Simulation summary

Compound	System	Method	Remark	Static relative permittivity ε_r normal to c at constant strain	Static k value along c at fixed strain
wurtzite Zn0.67Mg0.33O doped with Al (4.17% of cation sites), charge-compensated by cation vacancies (2.08% of cation sites)	no applied stress, one SQS realization with cell contents Zn29Mg16Al2O48	r²SCAN+rVV10	not checked against measurements	7.23	8.45